Computed values

Task: estimate the HSE06 result for the point defect V_{Ga} in β-Ga2O3 (q = 0, S = 1/2, 4-fold coordinated Ga site with a mean O–Ga distance of 1.84 Å, approximate C1 symmetry) (remark: this charge is never the stable one).
Answer: net spin on all the Ga atoms 0.00 electrons and net spin on all the O atoms 1.00 electrons

Q: What does r²SCAN on HSE06 geometries give for Ga on N's site in wurtzite GaN in P63mc (charge +1, spin 3/2, about C3v symmetry)?
A: The net spin on all the Ga atoms is 1.92 electrons and the net spin on all the N atoms is 1.08 electrons.